Simulation summary

Task: estimate the GGA-PBEsol result for MgZnCdS3 (space group No. 1).
Answer: electron effective mass 0.19 m_e

Q: What does r2SCAN meta-GGA give for BaCaCO3F2 (space group No. 194)?
A: The electron effective mass is 1.09 m_e.

Q: What does r2SCAN meta-GGA give for AcZn2PAsN3 (space group No. 8)?
A: The electron effective mass is 0.29 m_e.

Task: estimate the HISS result for CuAgIn2Se2Te2 (space group No. 1).
Answer: electron effective mass 0.11 m_e

Q: What does DFT-LDA give for LaNaOSe (space group P4/nmm)?
A: The electron effective mass is 0.28 m_e.

Task: estimate the LMBJ result for In2SiGeO7 (space group No. 4).
Answer: electron effective mass 0.41 m_e

Task: estimate the r²SCAN+D3(BJ)-ATM result for AlVO4 (space group Cmcm) (remark: doubtful).
Answer: electron effective mass 2.38 m_e

Task: estimate the HISS result for PbZnCd2Se2Te2 (space group No. 8).
Answer: electron effective mass 0.23 m_e

Task: estimate the GGA-PBEsol result for InGaScP3 (space group No. 186) (remark: doubtful).
Answer: electron effective mass 0.51 m_e

Task: estimate the r2SCAN meta-GGA result for ZnAl2SnN4 (space group No. 82).
Answer: electron effective mass 0.23 m_e

Q: What does LAK give for Cs2PbZnF6 (space group No. 225)?
A: The electron effective mass is 0.90 m_e.

Q: What does DFT-LDA give for BaSrBi2O2Se3 (space group No. 8) (remark: doubtful)?
A: The electron effective mass is 0.34 m_e.